First-principles data

Q: What does PBE+U give for KVW2O9 (space group Cmmm, #65)?
A: The computed k-mesh bandgap (can be wider than the actual bandgap, values under 0.1 eV given as 0) is 0.50 eV.

Q: What does r2SCAN give for LiYMnO4 (space group Pnma, #62)?
A: The computed k-mesh bandgap (can be wider than the actual bandgap, values under 0.1 eV given as 0) is 0.78 eV.

Q: What does PBE give for V3MoRu2B (space group Fd-3m)?
A: The computed k-mesh bandgap (can be wider than the actual bandgap, values under 0.1 eV given as 0) is 0.00 eV.

Task: estimate the PBE+U result for Tl4MnO4 (space group P-1, #2).
Answer: computed k-mesh bandgap (can be wider than the actual bandgap, values under 0.1 eV given as 0) 0.45 eV

Q: What does PBE+U give for InMnF4 (space group I4/mcm, #140)?
A: The computed k-mesh bandgap (can be wider than the actual bandgap, values under 0.1 eV given as 0) is 0.00 eV.

Task: estimate the r2SCAN result for Mn2BO4 (space group P21/c, #14).
Answer: computed k-mesh bandgap (can be wider than the actual bandgap, values under 0.1 eV given as 0) 0.42 eV

Task: estimate the PBE result for Ho2Fe3Sb4 (space group I4/mmm, #139) (remark: 4f levels left out).
Answer: computed k-mesh bandgap (can be wider than the actual bandgap, values under 0.1 eV given as 0) 0.00 eV

Q: What does r2SCAN give for CrVO3F (space group Cmcm, #63)?
A: The computed k-mesh bandgap (can be wider than the actual bandgap, values under 0.1 eV given as 0) is 0.00 eV.